compound, symmetry, case, functional, remark, result
bare (110) face of molybdenum, -, "reaction [C4H9O3P]H* + Ru(EtCp)2 → [C4H9O3P]Ru(EtCp)* + EtCpH (Ru(EtCp)2 = bis(ethylcyclopentadienyl)ruthenium) at a full inhibitor layer of butylphosphonic acid (bound by BuPO3H2 → PC4H10O3* + ½ H2; 5.9 per nm²), slab cell with a surface area of 1.54 nm²", rev-vdW-DF2//r²SCAN+rVV10, "not checked against measurements; a structure isn't fully relaxed; from a constrained structure, not a true saddle", transition-state energy (relative to the separated reactants) 7.81 eV; activation barrier (from the adsorbed state) 8.26 eV
BPSG dielectric containing three boron and two phosphorus atoms per 14 silicon atoms (represented by Si28B6P4O75), -, "one CO molecule, guest in the most stable position of one cell, its centre 3.15 Å from the nearest atom of the empty glass, nearest guest–host pair C–B at 2.90 Å", rev-vdW-DF2 on r²SCAN+rVV10 geometries, not checked against measurements; the glass is a bond-switching model, "solution energy (from the free gas, negative if bound) -0.31 eV"
dissociation of adsorbed C2H6 into 2 adsorbed CH3 on Rh(211), -, -, rev-vdW-DF2, not checked against measurements, reaction energy (each species adsorbed separately) -0.26 eV
bare (111) face of platinum, -, "tetrakis(dimethylamido)hafnium adsorbed on a full inhibitor layer of trimethoxy(propyl)silane (bound by Si(nPr)(OMe)3 → SiC6H15O3* + ½ H2; 1.8 per nm²), slab cell with a surface area of 1.67 nm²", transition-state theory on r²SCAN+rVV10, not checked against measurements; with estimated vibrations, log10 of the rate constant of molecular desorption in s⁻¹ (150 °C) 10.8
amorphous InGaZnO4 quenched at 3 K/ps, -, "In atom (neighbours O at 2.13, 2.13, 2.22 and 2.28 Å; H at 1.77 Å; nearest metal Zn at 3.19 Å; 1.77 Å from the defect) at an O vacancy holding one H (charge -1; as H on metal; the missing O was bonded to 1 In, 1 Ga and 2 Zn; nearest metals Ga at 1.7 Å, Zn at 1.9 Å, In at 2.4 Å, Zn at 2.5 Å and Ga at 3.5 Å)", LAK on r²SCAN geometries, "such values missed their lab check, which had only other elements; a learned potential made the glass; it may ionize in a larger cell; metals trap two of the electrons, and in HSE06 such forms are almost never as stable as charge +1", quadrupole coupling C_Q of ¹¹⁵In 310 MHz; field-gradient asymmetry η 0.23
amorphous organosilicate dielectric (SiCOH) with a CH2 bridge fraction of 0.25 (model composition Si32C16O48H32), -, "one CH4 molecule, most stable site in a single supercell, center 2.5 Å from the nearest unperturbed host atom, shortest guest–host distance d(H–H) = 2.32 Å, static", r²SCAN+rVV10, the glass is a bond-switching model, Bader charge of the molecule -0.01 e; longest bond length in the molecule 1.092 Å; largest displacement of an atom of the glass 0.08 Å; strain energy of the glass 0.00 eV
gaseous SiMe⁻, -, "triplet, anion of: methylsilicon", r²SCAN-D4//ωB97X-D3(BJ), "the singlet is spin-contaminated, so the true gap is probably about twice this", electronic energy of the singlet relative to the triplet 0.17 eV
interstitial H near the SiO2/GaN(1-100) interface, -, "5.7 Å into the GaN from interface 1, bonded to 1 Ga + 1 N at charge +1, bonded to 3 Ga at charge -1", HSE06, "one site in one model; one charge is only metastable; the H stays a proton, with its electrons on the stack's own atoms; this method missed its lab check", transition level above valence band of GaN (+1/0) 3.35 eV; transition level below conduction band of GaN (+1/0) -0.14 eV; transition level above valence band of amorphous SiO2 (+1/0) 4.24 eV; transition level below conduction band of amorphous SiO2 (+1/0) 3.23 eV
"the aqueous conversion of [Ba(C4H4O6)(H2O)7] (distorted bicapped square antiprismatic, singlet, ligand bound by 2 alcohol OH and 1 carboxyl O, protonated at coordinated alcohol O ×2) to [Ba(C4H4O6)(H2O)6] (capped square antiprismatic, singlet, ligand bound by 2 alcohol OH and 1 carboxyl O, protonated at coordinated alcohol O ×2)", -, "balanced by liquid water; ligand, in any protonation state: L-tartrate", ωB97M-V/SMD//B3LYP-D4 with no outer waters, not checked against measurements, standard Gibbs energy change at 25 °C -10.3 kJ/mol
diamond cubic Si, Fd-3m, "interstitial Ar, in the lowest form on its migration path", r2SCAN, a rival form or path lies close; this method missed its lab check, isotropic principal value of the elastic dipole (positive if it expands the crystal) (charge 0) 15.1 eV
the reaction CH2CHC* → CHCHC* + H* on Ni-terminated δ-Ni2Si(100) (axes b < a < c), -, -, harmonic transition-state theory on optB88-vdW//rev-vdW-DF2, the same calculation in rev-vdW-DF2 missed its lab check on barriers, "log10 of the forward rate constant in s⁻¹ (200 °C) 3.7; log10 of the forward rate constant in s⁻¹ (300 °C) 5.3; log10 of the forward rate constant in s⁻¹ (400 °C) 6.4; log10 of the backward rate constant in s⁻¹ (300 °C, per site at unit coverages) 5.9"
"Si0.5Ge0.5(100), with OH on each dimer's Si and H on its Ge, on alternate sides of the row, after replacing 3.3 OH per nm² by Cl", -, "reaction OH(surface) + HCl(g) → Cl(surface) + H2O(g), A = 1.23 nm² per surface cell", rev-vdW-DF2//r²SCAN+rVV10, r2SCAN+rVV10 missed its lab check on metals; one random arrangement of the alloy, mean reaction energy (from zero up to this coverage) -0.24 eV; mean reaction energy (from 2.4 per nm² up to this coverage) -0.23 eV